DFT results

r2SCAN+rVV10 shifted to the HSE06 gap run on TlScP2S6 (Fdd2) finished: onset of direct absorption at 1 per μm = 3.31 eV, calculated onset above band gap = 0.03 eV, onset of direct absorption at 10 per μm = 3.53 eV, direct absorption at 589 nm = 0.00 per μm, efficiency of an ideal solar cell 0.5 μm thick by direct absorption = 2.2 %
r2SCAN shifted to the HSE06 gap run on Rb3NdV2O8 (P-3m1) (remark: 4f levels left out) finished: onset of direct absorption at 1 per μm = 5.06 eV, calculated onset above band gap = 0.09 eV, onset of direct absorption at 10 per μm = 5.36 eV, direct absorption at 589 nm = 0.00 per μm, efficiency of an ideal solar cell 0.5 μm thick by direct absorption = 0.0 %
r2SCAN shifted to the HSE06 gap run on Cs3MgZn2F9 (P-3m1, No. 164) finished: onset of direct absorption at 1 per μm = 7.50 eV, calculated onset above band gap = 0.29 eV, onset of direct absorption at 10 per μm = 8.10 eV, direct absorption at 589 nm = 0.00 per μm, efficiency of an ideal solar cell 0.5 μm thick by direct absorption = 0.0 %
r2SCAN shifted to the HSE06 gap run on LaBiO2Cl2 (P4mm, No. 99) finished: onset of direct absorption at 1 per μm = 3.94 eV, calculated onset above band gap = 0.39 eV, onset of direct absorption at 10 per μm = 5.01 eV, direct absorption at 589 nm = 0.00 per μm, efficiency of an ideal solar cell 0.5 μm thick by direct absorption = 0.1 %
r2SCAN shifted to the HSE06 gap+SOC run on UO2(HSO4)2 (P21/c, No. 14) finished: onset of direct absorption at 1 per μm = 4.43 eV, calculated onset above band gap = 0.03 eV, onset of direct absorption at 10 per μm = 5.01 eV, direct absorption at 589 nm = 0.00 per μm, efficiency of an ideal solar cell 0.5 μm thick by direct absorption = 0.0 %
r2SCAN shifted to the HSE06 gap run on Lu11Y5O24 (P1) finished: onset of direct absorption at 1 per μm = 5.47 eV, calculated onset above band gap = 0.05 eV, onset of direct absorption at 10 per μm = 6.51 eV, direct absorption at 589 nm = 0.00 per μm, efficiency of an ideal solar cell 0.5 μm thick by direct absorption = 0.0 %
r2SCAN+U+rVV10 shifted to the HSE06 gap run on manganese(IV) carbonate (R-3, No. 148) finished: onset of direct absorption at 1 per μm = 3.24 eV, calculated onset above band gap = 0.02 eV, onset of direct absorption at 10 per μm = 3.26 eV, direct absorption at 589 nm = 0.00 per μm, efficiency of an ideal solar cell 0.5 μm thick by direct absorption = 2.6 %
r2SCAN shifted to the HSE06 gap run on Li4DyEr3S8 (R-3m, No. 166) (remark: 4f levels left out) finished: onset of direct absorption at 1 per μm = 3.92 eV, calculated onset above band gap = 1.03 eV, onset of direct absorption at 10 per μm = 3.98 eV, direct absorption at 589 nm = 0.00 per μm, efficiency of an ideal solar cell 0.5 μm thick by direct absorption = 0.1 %